Computed values

nickel monoaluminide (NiAl) (#221), randomly distributed Al vacancies, 6.1 per 100 lattice sites, or 12% of the Al sites / r2SCAN on PBEsol geometries / approximate Ni share of the projected DOS at the Fermi level: 93 % / approximate Al share of the projected DOS at the Fermi level: 7 %
reaction cyclo[C(CH3)(SiH2)CHCHCHCH]* → (MeCp)* + SiH2* on Sc/Si-terminated ScSi(010) (axes c < a < b) / r2SCAN+rVV10//rev-vdW-DF2 (remark: not checked against measurements; the program warned about an electronic state) / reaction energy relative to isolated adsorbed species, without coadsorbate interactions: -1.33 eV
gaseous WMe4, name: tetramethyltungsten / ωB97X-D3(BJ) / ZPE: 3.799 eV
Lu-substituted wurtzite GaN (33.3% cation-site substitution), (0001) film at +1% biaxial strain, one quasi-random Ga32Lu16N48 cell / GGA-PBEsol (remark: not checked against measurements) / c-axis longitudinal acoustic velocity with piezoelectric stiffening: 5.49 km/s
elementary step Mo(NH2)I* + H* → Mo(NH2)* + HI* on β-Mo2N(001) with mixed Mo/N termination / RPBE//rev-vdW-DF2 (remark: the program warned about an electronic state; a much lower path may exist; no saddle, and the path may rise further) / proposed-path barrier height with the reactants adsorbed far apart as the zero of energy: 3.21 eV
gas-phase reaction MoCl5 + Si(OOH)(OSiH3)3 → Mo(OOSi(OSiH3)3)Cl4 + HCl, second reactant: a molecular model of a hydroperoxide; surface modeled: silica / PW6B95-D3(BJ)//ωB97X-D3(BJ) (remark: not checked against measurements; another of the model's groups binds in the highest saddle, which may lie too low) / enthalpic barrier at 298 K from infinitely separated reactants along the doublet reaction path: 0.0 kJ mol⁻¹
hexagonal gallium(III) nitride, vacancy-H pair (V_Ga–H_i), charge +1, spin 3/2, about Cs symmetry, nucleus: Ga with 4 N at 1.93 to 1.95 Å, 1.94 Å from the atom with the most spin / HSE (remark: a state with opposed spins is lower; the ground state is unsure) / e²qQ/h for ⁶⁹Ga: 13.1 MHz / asymmetry parameter η: 0.08 / net spin within the atom's Voronoi cell: -0.005 electrons / s-projected spin magnetization within the atom's PAW sphere: -0.006 electrons / l = 1 component of the spin population in the atom's PAW sphere: -0.011 electrons / atomic d spin population ρd (PAW sphere): 0.009 electrons
amorphous In-Ga-Zn oxide (In:Ga:Zn = 1:3:2), O atom (bonded to 2 Ga and 1 Zn at 1.85 to 2.00 Å), defect-free, quenched sample 7 / LAK on r2SCAN geometries (remark: such values missed their lab check; a learned potential made the glass) / electric quadrupole coupling constant C_Q of the O-17 nucleus: 5.71 MHz
Si nitride Si-N scission by H3PO4 (Si(NH2)2F-NHSiH3 cluster, aqueous phase), 4 further explicit waters, etchant at 1 mol/L, associative path / PBE0-D3(BJ)/SMD//B3LYP-D4 (remark: this method missed its lab check; the change with temperature is unreliable; probably overstates the barrier, as another protonated group would leave first; ωB97M-V's Si-N barriers are far below those from measured etch rates) / lg(k/s⁻¹) per bond from Eyring theory at 80 °C and c(etchant) = 1 mol/L: 7.3 / lg(k/s⁻¹) per bond from Eyring theory at 160 °C and c(etchant) = 1 mol/L: 8.5
V_O + H near the interface of a-HfO2 on a-In3GaZn2O8, 0.1 Å into the amorphous HfO2 from interface 1 / HISS (remark: one site in one model; one charge is only metastable; the glass itself may hold the carrier; the passivant doesn't stay bonded at the defect; includes a wider rearrangement of the stack; the same calculation in HSE06 missed its lab check) / Et − Ev (+3/+2), a-In3GaZn2O8: 4.03 eV / Et − Ev (+3/+1), a-In3GaZn2O8: 3.41 eV
p-OSG (SiCOH) with 2 CH3 per 3 Si (cell composition Si27C18O45H54), reaction Si-CH3 + NH3 → Si-NH2 + CH4 of one molecule with one Si-CH3 bond, at one 1.84 Å bond picked for a low transition state, with the attacked Si bonded to 3 O and 1 C, and the leaving C to 3 H and 1 Si at angles of 109°, 112° and 112° to the bond / transition-state theory on r2SCAN+rVV10 (remark: not checked against measurements; the glass is a bond-switching model; may be several orders of magnitude too high; no tunnelling or back reaction) / log10 rate coefficient (s⁻¹, molecule already at the bond, 25 °C): -25.2 / log10 per-bond rate (s⁻¹, equilibrated with 1 bar of gas, 25 °C): -26.9
an isolated pair of neutral Na and Nb atoms, lowest electronic state found, head-on collision, by centre-of-mass energy / scalar-relativistic MP2 (remark: not checked against measurements) / minimum approach distance at an energy of 30 eV: 1.261 Å / minimum approach distance at an energy of 100 eV: 0.948 Å / minimum approach distance at an energy of 300 eV: 0.697 Å / minimum approach distance at an energy of 1000 eV: 0.4866 Å / minimum approach distance at an energy of 3000 eV: 0.3177 Å
bare Cu2O(111), ordered monolayer of the phosphonic acid C10H6F17O3P (R-PO(OH)2 → RPO3H* + H*, R = 1H,1H,2H,2H-perfluorodecyl, H* on a surface anion), 3.23 molecules per nm², 1 per cell / rev-vdW-DF2 (remark: this kind of calculation missed its lab check; such tilts were far too large; a non-stoichiometric surface may be more stable; includes a rearrangement of the surface) / polar angle of the tail axis measured from the substrate normal: 39 degrees
unsupported 8-cation-layer (011) slab cleaved from ferroelectric o-ZrO2 (Pca21), polar axis c, with 3 H2O taken up on each face per 38 Å² cell / r2SCAN+rVV10 (remark: this method missed its lab check; includes the effect of the field from its faces' net charge; rough, as the bare film leaves this phase) / total-energy change on adsorption per H2O added to the pristine slab (negative if stabilizing): -1.202 eV
CH4* → CH3* + H* on Rh(111) precovered with 4.0 CH/nm², 1.01 nm² cell / harmonic transition-state theory on r2SCAN+rVV10//rev-vdW-DF2 (remark: the same calculation in rev-vdW-DF2 missed its lab check on clean surfaces' barriers; the slab's lower magnetic state isn't used) / base-10 logarithm of the forward reaction rate constant in s⁻¹ at 200 °C: 5.8 / base-10 logarithm of the forward reaction rate constant in s⁻¹ at 300 °C: 6.7 / base-10 logarithm of the forward reaction rate constant in s⁻¹ at 400 °C: 7.3 / log10 of the reverse reaction rate per site in s⁻¹ at unit coverages and 300 °C: 8.1 / log10 of the reactive uptake coefficient at 300 °C, excluding site blocking by the layer: -4.0
AlN(0001) with 0.75 ML NH2 + 0.25 ML NH3 on the surface Al atoms, MoOF4 adsorbed, 1.00 nm² cell, gas at 10 Pa / transition-state theory on HSE06-D3(BJ)//r2SCAN+rVV10 (remark: not checked against measurements; includes a surface proton's move; the polar slab has an unscreened field) / log10 θeq of the intact molecule at 250 °C, neglecting reactions: -4.0